Simulation summary

Crystal & Symmetry & Case & Theory & Remark & Result \\
\hline
CdBaBO$_{3}$F & P$\bar{6}$ & - & DFT (LDA) & - & atomic volume 14.1 Å^3/atom \\
TaIrAl & I4mm & - & HSE03 & - & atomic volume 15.2 Å^3/atom \\
Ag$_{4}$Au$_{3}$ & Immm & uniaxial strain ∥ [010]: +2.4% & DFT-PBEsol & - & calculated band gap 0.00 eV \\
RaTe$_{3}$ & P$\bar{4}$2$_{1}$m & - & mBEEF & - & E$_{f}$ -0.99 eV per atom \\
Pb$_{2}$Hg$_{2}$AsP$_{2}$Sb & C2 & at the lattice parameters of Cd$_{2}$Pb$_{2}$AsP$_{2}$Sb & DFT-PBEsol & without LO-TO splitting & ω$_{max}$(Γ) 276 1/cm \\
AlBa$_{2}$Si & Amm2 & - & DFT-r2SCAN & - & E$_{f}$ -0.39 eV per atom \\
BaZnO2 & P3121 & -3.6% uniaxial strain along [0001] & DFT-r2SCAN & - & energy relative to the unstrained structure 6.400 meV per atom; uniaxial stress (tension positive) -3.382 GPa \\
ZnAuPtTi & I$\bar{4}$m2 & - & vdW-DF & - & atomic volume 16.7 Å^3/atom \\
CaMgScWO6 & Cm & - & SevenNet-0 (machine-learned potential) & - & atomic volume 12.1 Å^3/atom \\
TiVCN & P2/m & - & DFT-PBEsol & - & softest optical mode frequency at q = 0 (negative if unstable) 90.58 1/cm \\
Sn$_{2}$Pb$_{3}$MgTe$_{6}$ & C2/m & - & SCAN+rVV10 & doubtful & conduction-band effective mass 0.19 mₑ \\
Al$_{5}$ScN$_{6}$ & P$\bar{4}$m2 & (110)-plane biaxial strain: +1.6% & GW (G0W0@r2SCAN) & - & calculated band gap 4.10 eV \\
LiZn2GaS4 & I-42m & at 5 GPa & SOGGA & - & average high-frequency dielectric constant 5.631; n$_{∞}$ (orientational average) 2.373; extraordinary minus ordinary refractive index 0.025 \\
MoVSiGe$_{3}$ & Cm & - & DFT-PBEsol & - & E$_{f}$ -0.30 eV per atom \\
ZrMo$_{4}$N$_{4}$ & I4/m & - & DFT-PBEsol & - & ρ$_{calc}$ 9.000 g cm⁻³; mean nearest-neighbour (NN) spacing 2.148 Å; lattice parameter along the a axis 6.804 Å; c 4.233 Å; mean Mo-site bond distance (CN = 5) 2.164 Å \\
ZnPt$_{2}$Au & P4/mmm & - & DFT-HSE06 & - & E$_{f}$ -0.35 eV per atom \\
MnGa4 & Im-3m & +2% biaxial strain in the (111) plane & MACE-MPA-0 (machine-learned potential) & - & atomic volume 18.4 Å^3/atom \\
Al$_{3}$ScN$_{4}$ & P3m1 & (0001)-plane biaxial strain: +1% & DFT-PBEsol & without LO-TO splitting & ω$_{max}$(Γ) 786 1/cm \\
AuCa$_{2}$Sr & P4mm & - & DFT-PBEsol & - & E$_{f}$ -0.38 eV per atom \\
Ge$_{2}$Pb$_{5}$C & Pmm2 & - & DFT-r2SCAN & - & atomic volume 27.6 Å^3/atom \\
Zn$_{3}$Cd$_{3}$O$_{2}$Te$_{4}$ & Cm & - & r2SCAN+D3(BJ) & - & density of states within about 0.4 eV of the Fermi energy 0.153 states/eV per atom \\
MoBiSr$_{4}$H$_{4}$ & Cmmm & - & DFT-HSE06 & - & isotropic Poisson ratio (VRH) 0.294; isotropic aggregate V$_{P}$ 3.363 km s⁻¹; S-wave velocity of the polycrystalline material 1.817 km s⁻¹; Debye temperature derived from elastic moduli 210.6 K \\
Na$_{2}$BF$_{5}$ & I4$_{1}$/amd & - & DFT-PBEsol & - & atomic volume 13.7 Å^3/atom \\
Hf$_{4}$Si$_{2}$AsPTe$_{4}$ & I$\bar{4}$2m & - & PET-OMat-S (machine-learned potential) & doubtful: it includes the strain energy of another functional's geometry & E$_{f}$ -0.77 eV per atom \\